Simulation summary

We ran RPBE//rev-vdW-DF2 on the reaction Ti(N(CH3)2)2Cl2* → Ti(N(CH3)2)2Cl* + Cl* on Al-terminated γ-TiAl(110) precovered with 3.7 CH3CH(CH2)CH3 per nm² (surface cell area 1.37 nm²) (remark: the surface itself rearranges; may include the slab's own magnetism; the layer rearranges into a higher form than its reference, and a lower one may exist; may include a further rebuilding of the surface; getting through the layer probably has a higher barrier; it binds differently on the clean surface) and found that its transition-state energy relative to that on the clean surface, both referenced to the gas phase is 4.64 eV. When an O atom (bonded to 3 Ga; 3.58 Å from the defect) at interstitial H (charge +1; as a hydroxyl; nearest metals Ga at 2.3 Å, Ga at 2.7 Å, In at 2.7 Å, Ga at 2.8 Å and Ga at 2.9 Å) in amorphous In-Ga oxide (In:Ga = 1:2) is calculated with r²SCAN (remark: not checked against measurements; a learned potential made the glass; includes a lasting rearrangement of the glass; without the cell's charged background, about 0.2 eV higher per unit of positive charge; with the core hole its sign may differ), the O 1s binding energy shift in the initial-state approximation, relative to the O mean in the pristine film is 0.02 eV and the initial-state contribution to the O 1s binding energy shift, referenced to the same atom with no defect present is 0.01 eV. When a Ga atom (bonded to 5 O; 3.49 Å from the defect) at an O vacancy with one H 2.1 Å away (charge -1; as H on metal; the missing O was bonded to 3 Ga; the metals nearest to the vacant site are Ga at 1.5 Å, Ga at 1.7 Å, Ga at 2.5 Å, Ga at 3.5 Å and Zn at 3.5 Å) in amorphous Ga-Zn mixed oxide with a molar Ga-to-Zn ratio of 5:1 is calculated with r²SCAN (remark: such values missed their lab check; a learned potential made the glass; metals trap two of the electrons; the sign means little, as η is near 1), the NQCC C_Q for Ga-71 is -11.2 MHz and the electric-field-gradient (EFG) asymmetry η is 0.94. When the bimolecular gas-phase insertion step SiF2 + RhH(CO)4 → Rh(SiHF2)(CO)4 is calculated with PBE0-D3(BJ)//ωB97X-D3(BJ) (remark: the same calculation in ωB97M-V missed its lab check on activation energies), the enthalpy of the singlet transition state relative to the separated reactants at 298 K is 62.4 kJ/mol. When a single interstitial Zn atom in a-Ta50C25N25 (seeded in the largest open-volume sites and relaxed, site-averaged) is calculated with PBEsol on r2SCAN geometries (remark: not checked against measurements; a learned potential made the glass), the solution energy relative to bulk Zn is 0.73 eV. When tungsten on the indium site (W_In) in ZnGaInO4 in P2/m, #10 (Ga and Zn ordered in rows, charge +2, spin 1/2, on the In site with 6 O at a mean 2.19 Å, about Ci symmetry, nucleus: O with 1 Ga at 2.03 Å, 1 W at 2.04 Å and 2 In at 2.29 to 2.30 Å, 2.04 Å from the atom with the most spin, mean of 2 alike) is calculated with DD-PBE0 on HSE06 geometries (remark: sensitive to the k-mesh), the ¹⁷O A_iso is -1.54 MHz, the anisotropic ¹⁷O hyperfine coupling constant b (A∥ = a + 2b) is -4.02 MHz, the ¹⁷O NQCC is 1.43 MHz and the Voronoi atomic spin population ρ is 0.037 electrons. When an interstitial nickel atom (Ni_i) in sapphire (Al2O3) (charge +3, spin 1/2, about Ci symmetry, nucleus: Al with 6 O at 1.82 to 2.06 Å, 3.72 Å from the atom with the most spin, mean of 2 alike) is calculated with PBEsol on HSE06 geometries, the ²⁷Al quadrupolar coupling constant is 3.11 MHz and the Voronoi atomic spin population ρ is 0.004 electrons. We ran ωB97X-D3(BJ) on gaseous SiCl3(iPr-amd)⁺ (doublet, cation of: trichloro(N,N'-diisopropylacetamidinato)silane) and found that its Cl-Si-N bond angle (min.) is 87 degrees, its max. bond angle Cl-Si-N is 163 degrees and its angle N-Si-N is 64 degrees.